compound; symmetry; system; functional; remark; result
TaNbC2; P-6m2; neutral vacant tantalum site, 36 atoms per supercell; AM05; -; electronic density of states near the Fermi level (within about 0.4 eV) 0.590 states/eV per atom
CuBiOTe; P4/nmm; -; DFT-PBE; -; electronic density of states near the Fermi level (within about 0.4 eV) 0.121 states/eV per atom
TiW2; P-3m1; -; DFT-PBE; -; electronic density of states near the Fermi level (within about 0.4 eV) 0.912 states/eV per atom
HfRh3; Pm-3m; neutral Rh vacancy, 32-atom cell; DFT-r2SCAN; -; electronic density of states near the Fermi level (within about 0.4 eV) 0.892 states/eV per atom
Sr2HfRuO6; I4/m; -; DFT-r2SCAN; doubtful: the average over energy may be far from the value at the Fermi level itself, and can even change the other way; "electronic density of states near the Fermi level (within about 0.4 eV) 0.237 states/eV per atom; electron spin polarization in an energy window around E_F -99.17 %"
Si2GeC; P1; neutral carbon on the silicon site (site 4 of 6), 36 atoms per supercell; DFT-PBEsol; -; electronic density of states near the Fermi level (within about 0.4 eV) 0.085 states/eV per atom
SnCdSeTe; R3m; neutral tin on the tellurium site, 28 atoms per supercell; DFT-PBE; -; electronic density of states near the Fermi level (within about 0.4 eV) 0.237 states/eV per atom
cubic ReO3; Pm-3m; Nb substituting for Re, 1 in 8; r2SCAN+rVV10; doubtful; electronic density of states near the Fermi level (within about 0.4 eV) 0.244 states/eV per atom
CsOs2O6; Fd-3m; neutral vacant osmium site, 36 atoms per supercell; rev-vdW-DF2; doubtful: the average over energy may be far from the value at the Fermi level itself, and can even change the other way; electronic density of states near the Fermi level (within about 0.4 eV) 0.476 states/eV per atom
Pd4Ni2Ge3; Amm2; -; DFT (LDA); doubtful: the k-mesh, or the interpolation on it, may be too coarse; electronic density of states near the Fermi level (within about 0.4 eV) 0.291 states/eV per atom
(0001)-oriented Zr3C2 surface; R-3c; 5.4 Å thin film; vdW-DF-C09; -; electronic density of states near the Fermi level (within about 0.4 eV) 0.985 states/eV per atom
W5Mo3; C2/m; Re substituting for Mo (next to 4 Mo and 4 W), 16.7% Re; DFT (LDA); -; electronic density of states near the Fermi level (within about 0.4 eV) 0.569 states/eV per atom
PtSeTe; -; atomically thin sheet; DFT-PBE; -; electronic density of states near the Fermi level (within about 0.4 eV) 0.245 states/eV per atom
Hf4Co7Ge6; Im-3m; neutral hafnium on the cobalt site (6-fold site), 34 atoms per supercell; DFT-r2SCAN; -; electronic density of states near the Fermi level (within about 0.4 eV) 0.455 states/eV per atom
PtCuAl4; R-3m; tin atom occupying an aluminum lattice site (10-fold site), 1 of 16 replaced; DFT-PBEsol; -; electronic density of states near the Fermi level (within about 0.4 eV) 0.334 states/eV per atom
SrHg; Pm-3m; -; WC; -; electronic density of states near the Fermi level (within about 0.4 eV) 0.689 states/eV per atom